Q: What does LDA give for a bilayer of GaSe-type Ga2SSe (S-Ga-Ga-Se from the bottom) sliding from AbbA BaaB to AbbA CbbC stacking (sites lettered from the bottom, anions in capitals) (remark: not checked against measurements)?
A: The a (constrained to the monolayer lattice constant a_ML) is 3.620 angstrom, the change in the electrostatic potential jump, upper minus lower vacuum is -2.6 mV, the half the magnitude of the change in 2D out-of-plane polarization on switching is 0.012 pC/m, the per-cell sliding energy barrier out of AbbA BaaB stacking is 14.05 meV per unit cell, the sliding barrier per area (out of AbbA BaaB stacking) is 1.238 meV/Å² and the interlayer slip barrier out of AbbA CbbC stacking is 12.13 meV per unit cell.

Q: What does r2SCAN+rVV10 give for a WSi2N4 homobilayer, layers parallel, sliding from AbBcBbA BcCaCcB into AbBcBbA CaAbAaC stacking (under a vertical pressure of 8 GPa, sites lettered from the bottom, anions in capitals) (remark: not checked against measurements)?
A: The a (constrained to the monolayer lattice constant a_ML) is 2.895 angstrom, the change in the electrostatic potential jump, upper minus lower vacuum is -678.8 mV, the half the magnitude of the change in 2D out-of-plane polarization on switching is 3.005 pC/m, the sliding barrier ΔE is 38.82 meV per unit cell, the area-normalized sliding barrier is 5.347 meV/Å² and the interlayer shear strength is 1598 MPa.

Task: estimate the LDA result for two α-In2Se3-type In2S3 layers, the upper one fourfold side up and the lower one fourfold side down, sliding from AbBcA BaCcB to AbBcA CbAaC stacking (under a vertical pressure of 2 GPa, sites lettered from the bottom, anions in capitals) (remark: not checked against measurements; a layer's own planes slip at some shifts, so it may keep its form only by symmetry).
Answer: a (constrained to the monolayer lattice constant a_ML) 3.824 angstrom, change in the electrostatic potential jump, upper minus lower vacuum -61.2 mV and half the magnitude of the change in 2D out-of-plane polarization on switching 0.271 pC/m

Task: estimate the LDA result for a bilayer of MoSiGeN4 (N-Si-N-Mo-N-Ge-N from the bottom) on WSi2N4 sliding from AbBcBbA BaAcAaB to AbBcBbA CbBaBbC stacking (sites lettered from the bottom, anions in capitals, strained to a common lattice) (remark: not checked against measurements).
Answer: lattice constant a 2.905 angstrom, change in the electrostatic potential jump, upper minus lower vacuum 0.4 mV, half the magnitude of the change in 2D out-of-plane polarization on switching 0.002 pC/m, sliding barrier (out of AbBcBbA BaAcAaB stacking) 44.89 meV per unit cell, sliding barrier per area (out of AbBcBbA BaAcAaB stacking) 6.142 meV/Å² and sliding barrier (out of AbBcBbA CbBaBbC stacking) 0.19 meV per unit cell

Q: What does LDA give for 4L GaS (AbbA/BaaB/AbbA/BaaB) (sites lettered from the bottom, anions in capitals) (remark: not checked against measurements)?
A: The a (constrained to the monolayer lattice constant a_ML) is 3.532 angstrom, the potential step ΔV (upper minus lower vacuum) is 0.0 mV and the vertical electric polarisation P_2D (upwards taken as positive) is 0.000 pC/m.

Q: What does r2SCAN+rVV10 give for α-In2Se3-type monolayer AlGaTe3 (Te-Al-Te-Ga-Te, bottom to top) (relaxed from a polar start, fourfold metal below and sixfold above) (remark: the polar form is unstable; another form is lower than the polar one)?
A: The lattice constant a is 4.097 angstrom.

Q: What does rev-vdW-DF2 give for 5-layer MoSe2 with AbA BcB CaC AbA CaC stacking (sites lettered from the bottom, anions in capitals) (remark: not checked against measurements)?
A: The a (constrained to the monolayer lattice constant a_ML) is 3.294 angstrom, the potential step ΔV (upper minus lower vacuum) is -109.5 mV and the vertical electric polarisation P_2D (upwards taken as positive) is -0.970 pC/m.

Task: estimate the optB86b-vdW result for a 3-layer stack of α-In2Se3 (fourfold side down) in AbBcA CaAbC BcCaB stacking (sites lettered from the bottom, anions in capitals) (remark: not checked against measurements).
Answer: a (constrained to the monolayer lattice constant a_ML) 4.047 angstrom

Task: estimate the LDA result for the ZrSSe-on-SnSe2 bilayer, with the ZrSSe layer ordered S-Zr-Se upward, going from AbC AbC to AbC BcA stacking by sliding (sites lettered from the bottom, anions in capitals, strained to a common lattice) (remark: not checked against measurements).
Answer: lattice constant a 3.713 angstrom, change in the electrostatic potential jump, upper minus lower vacuum 36.0 mV, half the magnitude of the change in 2D out-of-plane polarization on switching 0.159 pC/m, sliding barrier relative to AbC AbC stacking 28.18 meV per unit cell, sliding barrier per unit area out of AbC AbC stacking 2.361 meV/Å² and sliding barrier out of AbC BcA stacking 2.02 meV per unit cell